First-principles data

When a (100)-oriented LaRuFeP2 surface (space group I-4m2, #119) (5.9 Å film) is calculated with PBEsol, the density of states within about 0.2 eV of the Fermi level is 0.977 states/eV per atom. When a (010)-oriented AuAsTe surface (space group Cm, #8) (10.0 Å film) is calculated with PBEsol, the density of states within about 0.2 eV of the Fermi level is 0.380 states/eV per atom. When Pt5Zn (space group P4/mmm) is calculated with HSE06, the density of states within about 0.2 eV of the Fermi level is 0.957 states/eV per atom. When a (10-10)-oriented Ti3TaSn2 surface (space group P-3m1, #164) (16.1 Å film) is calculated with r²SCAN+SOC, the density of states within about 0.2 eV of the Fermi level is 0.817 states/eV per atom. We ran PBEsol on a (10-10)-oriented AgSb3 surface (space group R-3m, #166) (12.1 Å film) and found that its density of states within about 0.2 eV of the Fermi level is 0.393 states/eV per atom. When a (110)-oriented Ta2NbRu2Cu surface (space group P4mm, #99) (6.4 Å film) is calculated with LDA, the density of states within about 0.2 eV of the Fermi level is 0.664 states/eV per atom. When a (10-10)-oriented Mg2Ag3In surface (space group P-3m1, #164) (16.2 Å film) is calculated with rVV10, the density of states within about 0.2 eV of the Fermi level is 0.317 states/eV per atom. When Sc4AgIn2Ga (space group R-3m) is calculated with optPBE-vdW, the density of states within about 0.2 eV of the Fermi level is 0.934 states/eV per atom. We ran r2SCAN on the (11-20) surface of ScCo2ZnGe2 (space group P-3m1) (7.9 Å film) and found that its density of states within about 0.2 eV of the Fermi level is 0.742 states/eV per atom. When a sheet of VNi2Te3 (space group P2_1/m, #11) (2 layers) is calculated with r²SCAN+D3(BJ), the density of states within about 0.2 eV of the Fermi level is 0.562 states/eV per atom. When Mg2Sc3Ni2 (space group Cmmm, #65) is calculated with vdW-DF-cx, the density of states within about 0.2 eV of the Fermi level is 0.866 states/eV per atom and the largest spin moment on one atom is 0.000 μB. We ran SCAN+rVV10 on a (001) film of Pd2Te (about 12 Å thick, with Ag for the outermost Pd) and found that its density of states within about 0.2 eV of the Fermi level is 0.491 states/eV per atom. We ran LDA on a (100) film of Ni3Ge (about 9 Å thick, with Pd for the outermost Ni) and found that its density of states within about 0.2 eV of the Fermi level is 0.618 states/eV per atom. We ran HSE06 on the (100) surface of ScAlGe (space group P4/nmm) (11.6 Å film) and found that its density of states within about 0.2 eV of the Fermi level is 0.442 states/eV per atom. We ran LDA on the (010) surface of AgSn2Se3 (space group Immm) (8.6 Å film) and found that its density of states within about 0.2 eV of the Fermi level is 0.426 states/eV per atom. We ran r²SCAN+rVV10 on the (100) surface of Sr2PbGe2 (space group Cmmm) (4.0 Å film) (remark: doubtful) and found that its density of states within about 0.2 eV of the Fermi level is 0.796 states/eV per atom.